compound & method & remark & Mo-C separation at the saddle point for the dissociating bond [Å] & Q$_{ads}$^TS (Bader, net) [e] & ΔZPE‡ (forward) [eV] \\
\hline
on Mo(110), the step Mo(cyclo-CCHCHCHCH)(a) → Mo(a) + cyclo-CCHCHCHCH(a) & rev-vdW-DF2 & the saddle has no imaginary mode on a rigid slab & 3.01 & -0.97 & 0.05 \\